First-principles data

B2GP-PLYP-D3(BJ)//ωB97X-D3(BJ) run on the gas-phase dissociative ionization e⁻ + GeOBr → GeO + Br⁺ + 2 e⁻ (remark: not checked against measurements) finished: thermochemical threshold energy at 0 K = 12.32 eV